DFT results

Crystal; Space group; System; Method; Remark; Result
Ba3GaO5; No. 140; point defect V_Ba (q = 0) (8-fold site), 36 atoms per supercell; r2SCAN+rVV10; -; D(E) averaged from about 0.4 eV below to about 0.4 eV above EF 1.126 states/eV per atom
HfTi2N2; No. 71; -; DFT (PBEsol); -; E_f -1.68 eV/atom
AgAuS2; C2/m; (010) surface, 3.6 Å film; r2SCAN+SOC; doubtful: it includes the strain energy of another functional's geometry; surface energy per unit area 0.59 J m-2
Ca6Pt2Au; No. 162; -; DFT (PBEsol); -; E_f -0.58 eV/atom
RuNi4(010); No. 71; slab thickness = 3.5 Å; DFT (PBEsol); -; "D(E) averaged from about 0.2 eV below to about 0.2 eV above EF 1.828 states/eV per atom; spin polarization around the Fermi energy -30.45 %; maximum site-projected spin moment 0.530 Bohr magnetons"
Li2NbVSe4; No. 187; -; DFT (PBEsol); -; lowest optical-branch frequency at the BZ center (negative for an imaginary mode) 48.88 1/cm
Ti2IrCo2PtAl2; No. 115; point defect Ti_Al (q = 0), 32 atoms per supercell; DFT (PBEsol); -; "D(E) averaged from about 0.4 eV below to about 0.4 eV above EF 0.685 states/eV per atom; spin polarization around the Fermi energy 11.61 %; net spin magnetic moment per cell 10.08 Bohr magnetons; maximum site-projected spin moment 1.178 Bohr magnetons"
Ta2NbSbO10; No. 6; -; LAK; -; computed VBM–CBM gap 2.58 eV
Zr4CoPt; No. 124; -; DFT (PBEsol); -; lowest optical-branch frequency at the BZ center (negative for an imaginary mode) 79.17 1/cm
CuAsSe; No. 62; -; optPBE-vdW; -; D(E) averaged from about 0.4 eV below to about 0.4 eV above EF 0.166 states/eV per atom
CoAl12; No. 204; -; PBEsol+DMFT; -; "long-time d-shell moment in the paramagnet (maximum over sites) 0.124 Bohr magnetons; largest equal-time local magnetic moment of any d shell 1.375 Bohr magnetons; quasiparticle mass enhancement factor m*/mb 1.070"
Mg3ZrIr4; No. 229; point defect V_Mg (q = 0), supercell size: 32 atoms, reference: pure elements; PET-MAD-S 1.6 (machine-learned potential); -; energy of formation 3.73 eV
VNbO4(010); No. 15; slab thickness = 10.0 Å; HSE06 hybrid DFT; -; electron affinity (EA) 4.27 eV
Rh2Ga2Ge(10-10); No. 164; slab thickness = 3.6 Å; r2SCAN meta-GGA; doubtful; work function Φ 4.54 eV
Cs2PbF2Cl2; No. 139; -; r2SCAN+SOC; -; conduction-band effective mass 0.68 m₀
PbCd3SSe3; Pmm2; -; PET-OMAD-S (machine-learned potential); -; mean atomic volume 29.5 Å³ per atom
ScNiSn; F-43m; (110) surface, 10.8 Å film; DFT-LDA; -; D(E) averaged from about 0.2 eV below to about 0.2 eV above EF 0.731 states/eV per atom
MnPdGa2(110); No. 123; slab thickness = 7.9 Å; DFT (PBEsol); -; "average nearest-neighbor distance 2.580 Å; film thickness (nucleus to nucleus) 6.209 Å; shortest interatomic distance d_min 2.501 Å"
Ti4AuIn3; P4/mmm; -; PET-OMAD-S (machine-learned potential); -; E_f -0.26 eV/atom
ScZrCoSi2(001); No. 12; slab thickness = 8.2 Å; DFT-LDA; doubtful: it includes the strain energy of another functional's geometry; surface energy per unit area 2.39 J m-2
SrIrCuZn; R3m; neutral Cu-on-Zn antisite, 32-atom cell; HSE06 hybrid DFT; -; D(E) averaged from about 0.4 eV below to about 0.4 eV above EF 0.347 states/eV per atom
Zr4Cu3AuIn4; No. 215; -; HSE06 hybrid DFT; -; computed VBM–CBM gap 0.00 eV
HfZr2MoC4; R3m; (11-20) surface, 6.5 Å film; r2SCAN meta-GGA; -; D(E) averaged from about 0.2 eV below to about 0.2 eV above EF 0.353 states/eV per atom
InSn5; Cmmm; -; DFT-LDA; doubtful: it includes the strain energy of another functional's geometry; E_f 0.04 eV/atom
dinickel diphosphate(110); No. 12; slab thickness = 9.9 Å; r2SCAN+rVV10; not the ground state; maximum site-projected spin moment 1.736 Bohr magnetons
BaPd2Sb2(100); No. 129; slab thickness = 4.7 Å; DFT (PBEsol); -; surface energy per unit area 0.71 J m-2
LaCoO3; Pnma; Cl substituting for O (site 1 of 2), 4.17% Cl; HISS; -; "net spin magnetic moment per cell 5 Bohr magnetons; maximum site-projected spin moment 2.280 Bohr magnetons"
Y2CN2O2(11-20); No. 164; slab thickness = 7.4 Å; HSE06 hybrid DFT; -; computed minimum direct energy gap 4.112 eV
ordered Cd0.5Zn0.5S(110); No. 31; slab thickness = 6.8 Å; N12-SX; -; computed minimum direct energy gap 3.045 eV
SrAu3Sn2(110); No. 12; slab thickness = 9.2 Å; HSE06 hybrid DFT; -; computed VBM–CBM gap 0.00 eV
iron disilicide; No. 123; point defect Pt_Si, 1 of 16 replaced; DFT (PBEsol); -; D(E) averaged from about 0.4 eV below to about 0.4 eV above EF 0.386 states/eV per atom
Sc2Rh4ZnSn(10-10); No. 166; slab thickness = 6.4 Å; r2SCAN meta-GGA; -; "average nearest-neighbor distance 2.578 Å; film thickness (nucleus to nucleus) 5.309 Å; shortest interatomic distance d_min 2.440 Å"